Compound & Space group & System & Functional & Remark & Result \\
\hline
Br$_{2}$HfSe & R3m & - & GLLB-SC & doubtful & electron effective mass m* 2.84 m0 \\
Mg3Y4Sn & R-3m & -0.8% uniaxial strain along [11-20] & HSE06 & - & density of states N(E) averaged over approximately E$_{F}$ ± 0.2 eV 0.527 states/eV per atom \\
Pb$_{3}$Se$_{4}$ & C2/m & - & TM & - & theoretical energy band gap 0.00 eV \\
Al5PAs3Sb & Imm2 & on the lattice of Ga5PAs3Sb & r²SCAN & - & average nearest-neighbor distance ⟨d$_{NN}$⟩ 2.458 angstrom; average Al-site bond length (4 nearest neighbors) 2.477 angstrom \\
GeTiV & I4/mmm & - & SCAN & doubtful: it includes the strain energy of another functional's geometry & formation enthalpy -0.66 eV/atom \\
Hg$_{2}$S$_{4}$Si & I$\bar{4}$2m & - & SG4 & - & elastic constant C$_{13}$ 30.84 GPa; elastic constant C$_{33}$ 48.73 GPa; elastic constant C$_{44}$ 23.14 GPa; Voigt-Reuss-Hill Poisson ratio ν$_{VRH}$ 0.313; longitudinal sound speed in the polycrystalline material 3.118 km s⁻¹; transverse wave speed c$_{T}$ in a polycrystalline solid 1.625 km s⁻¹ \\
BePb$_{3}$Sn$_{2}$Te$_{6}$ & C2/m & - & r²SCAN & - & atomic volume 32.1 Å3/atom \\
AgTi & Imma & - & rev-vdW-DF2 & doubtful: it includes the strain energy of another functional's geometry & E − E(R$\bar{3}$m ordering) 11.39 meV per atom \\
Ti3Mo2Cu & P-3m1 & - & BLYP & doubtful: it includes the strain energy of another functional's geometry & formation enthalpy -0.10 eV/atom \\
Fe2Ga2S5 & P-3m1 & - & BEEF-vdW & not the ground state & density of states N(E) averaged over approximately E$_{F}$ ± 0.2 eV 0.740 states/eV per atom; spin polarization near the Fermi level -64.14 %; largest on-site spin moment 3.335 Bohr magnetons \\
CoPt$_{7}$ & Fm$\bar{3}$m & biaxially strained by +2% in the (001) plane & r²SCAN & doubtful & total magnetic moment per atom 0.55 μ_B/atom \\
IOSc & Pmmn & - & HSE12 & - & theoretical energy band gap 3.61 eV \\